According to DD-r2SCAN, Be on Si's site in diamond cubic Si (Fd-3m) (net spin 0 μB at charge 0 and 1 μB at charge -1) (remark: the spin is unsure; depends on the cell's size) has a ΔQ (0/-1) of 0.90 amu^½ Å and a largest atom displacement on changing charge state, 0/-1 of 0.08 angstrom.
According to r²SCAN, a complex of a N-for-O substitution and a H interstitial defect in baddeleyite-type HfO2 (on the O site with 3 Hf neighbours at a mean 2.08 Å, net spin 1 μB at charge +3 and 0 μB at charge +2, in a metastable form at charge +2) (remark: one charge is never the lowest (negative U); it has rearranged away from the named sites; the pair isn't bound at some charges) has a ΔQ (+3/+2) of 4.75 amu^½ Å and a largest atom displacement on changing charge state, +3/+2 of 0.45 angstrom.
At the HSE level, a Ge-for-N substitution in wurtzite GaN (net spin 3 μB at charge +2 and 2 μB at charge +1, in a metastable form at charge +1) shows a ΔQ (+2/+1) of 1.79 amu^½ Å and a largest atom displacement on changing charge state, +2/+1 of 0.10 angstrom.
According to DD-r2SCAN, interstitial Ir in alpha-quartz SiO2 (P3221) (net spin 1 μB at charge +2 and 2 μB at charge +1, in a metastable form at charge +1) has a ΔQ (+2/+1) of 5.88 amu^½ Å and a largest atom displacement on changing charge state, +2/+1 of 0.52 angstrom.
At the HSE level, an Ir interstitial defect in β-Si3N4 (net spin 1 μB at charge -2 and 0 μB at charge -3, in a metastable form at charge -2) (remark: one charge is never the lowest (negative U)) shows a ΔQ (-2/-3) of 3.33 amu^½ Å and a largest atom displacement on changing charge state, -2/-3 of 0.27 angstrom.
According to HSE, a Re-for-Si substitution in 4H-SiC (P63mc, no. 186) (on the quasi-cubic site of Si, net spin 2 μB at charge +1 and 1 μB at charge 0) has a ΔQ (+1/0) of 1.37 amu^½ Å and a largest atom displacement on changing charge state, +1/0 of 0.09 angstrom.
At the HISS level, a complex of a Li-for-Zn substitution and a vacancy on the In sublattice in ZnGaInO4 (P2/m, no. 10) (with its cations ordered, on the In site with 6 O neighbours at a mean 2.19 Å, net spin 1 μB at charge -1 and 2 μB at charge -2, in a metastable form at charge -1) (remark: may be a broken-symmetry spin state; one charge is never the lowest (negative U)) shows a ΔQ (-1/-2) of 3.37 amu^½ Å and a largest atom displacement on changing charge state, -1/-2 of 0.20 angstrom.